When Li2FeF5 (space group Cmcm, #63) is calculated with r2SCAN+U, the net magnetic moment μ is 0.0 Bohr magnetons per atom.

When Y2HfNi9 (space group R-3m, #166) is calculated with DFT-r2SCAN, the net magnetic moment μ is 0.1 Bohr magnetons per atom.

We ran r2SCAN+U on Sr4FeMoO8 (space group C2/m) and found that its net magnetic moment μ is 0.0 Bohr magnetons per atom.

We ran DFT-r2SCAN on Co2IrPd (space group P4/mmm, #123) and found that its net magnetic moment μ is 1.4 Bohr magnetons per atom.

We ran r2SCAN+rVV10 on CsCe2S4 (space group Pnma, #62) and found that its net magnetic moment μ is 0.0 Bohr magnetons per atom.

We ran r2SCAN+U+rVV10 on CsCoAsCl6 (space group C2, #5) and found that its net magnetic moment μ is 0.3 Bohr magnetons per atom.

When Rb2MnI4 (space group P21/m, #11) is calculated with r2SCAN+U+rVV10, the net magnetic moment μ is 0.0 Bohr magnetons per atom.

We ran DFT-r2SCAN on HfTa2Ru3 (space group P4/mmm, #123) and found that its net magnetic moment μ is 0.2 Bohr magnetons per atom.